First-principles data

Calculations on HfMnAu<sub>6</sub> [No. 12] with DFT-LDA (remark: doubtful: it includes the strain energy of another functional's geometry) yield an E<sub>f</sub> of -0.21 eV per atom.

Calculations on Ta<sub>4</sub>MoSi<sub>3</sub>C<sub>8</sub> [No. 156] with GGA-PBEsol yield an E<sub>f</sub> of 0.14 eV per atom.

With WC, we obtain for NbAu<sub>7</sub> [No. 225] an E<sub>f</sub> of 0.14 eV per atom.

Calculations on La<sub>2</sub>Hf<sub>2</sub>O<sub>5</sub>Se<sub>2</sub> [No. 139] with OFR2 yield an E<sub>f</sub> of -3.25 eV per atom.

Calculations on NbMo<sub>2</sub>S<sub>3</sub>Se<sub>3</sub> [No. 8] with r2SCAN+D3(BJ) yield an E<sub>f</sub> of -0.98 eV per atom.

Calculations on Hf<sub>2</sub>Ta<sub>2</sub>S<sub>5</sub>Se<sub>3</sub> [No. 156] with DFT-LDA (remark: doubtful: it includes the strain energy of another functional's geometry) yield an E<sub>f</sub> of -1.27 eV per atom.

Calculations on V<sub>7</sub>Ni [No. 139] with HSE (remark: doubtful: it includes the strain energy of another functional's geometry) yield an E<sub>f</sub> of -0.05 eV per atom.

Calculations on CdIn<sub>4</sub>Se<sub>7</sub> [No. 15] with rMS-RPBEl (remark: doubtful: it includes the strain energy of another functional's geometry) yield an E<sub>f</sub> of -0.43 eV per atom.